Simulation summary

Crystal	Symmetry	System	Method	Remark	Result
MgCdTe2(10-1) surface	Pm, monoclinic	terminated by a half-occupied layer of Cd over Te and, on the other side, terminated by a half-occupied layer of Cd over 2 Te	r2SCAN+rVV10	-	mean surface energy 0.36 J/m²; empty surface states below conduction bottom 0.25 eV; mean tensile surface stress averaged over directions 0.1 N/m
Cs2NaMnF6	C2/m	(001) surface, ending in half a plane of Na over F, from the bulk band edges	r2SCAN+U	-	electron affinity 2.0 eV
Fe6Si(0001) surface	R-3m, rhombohedral	terminated by a half-occupied layer of Si over Fe	r2SCAN meta-GGA	-	surface energy 2.4 J/m2
Mg3Ta6O11(01-11) surface	P-3m1, trigonal	terminated by a half-occupied layer of Mg over Ta, from the bulk band edges	r2SCAN meta-GGA	-	ionization energy 2.6 eV
ScMg0.233Al0.767	Pm-3m	random alloy	r2SCAN meta-GGA	-	mean nearest neighbour distances (Sc–Mg) 3.00 Å; mean nearest neighbour distances (Sc–Al) 2.95 Å
HfZrO4	Cmmm	neutral O vacancy, site 4j at 0 0.19 0.5, O-rich	r2SCAN meta-GGA	-	defect formation energy 7.2 eV
Zr6O11(100) surface	Pmm2, orthorhombic	terminated by Zr3O6 over Zr3O5, from the bulk band edges	HSE06 hybrid DFT	-	electron affinity 1.9 eV
calcite-type GaBO3(10-14) surface	R-3c, rhombohedral	terminated by O over GaBO	r2SCAN meta-GGA	-	outer atoms move out from slab middle (O) 0.00 Å
CaSc2S4	Pnma, orthorhombic	Mg_Sc defect, site 4c at 0.06 0.25 0.39	r2SCAN with HSE06 band edges	further charges may be stable	transition level above valence band (+1/-1) 0.13 eV; transition level below conduction band (+1/-1) 2.14 eV
La3MnAlS7(10-10) surface	P63, hexagonal	terminated by S over S and La, from the bulk band edges	r2SCAN meta-GGA	-	electron affinity 3.5 eV
Al3O3N	R-3m, rhombohedral	N_Al defect, site 6c at 0 0 0.37, in the growth that favours it most	r2SCAN with HSE06 band edges	further charges may be stable	formation energy with Fermi level at valence band top (charge 0) 7.05 eV; formation energy with Fermi level at valence band top (charge -1) 10.11 eV; formation energy with Fermi level at valence band top (charge -2) 14.03 eV; formation energy with Fermi level at valence band top (charge -3) 18.19 eV; formation energy with Fermi level at valence band top (charge -4) 22.90 eV
Fe3Ni2Pd(131) surface	Cmmm, orthorhombic	terminated by Fe3Ni2Pd over Fe3Ni2Pd	r2SCAN meta-GGA	-	surface energy 2.1 J/m2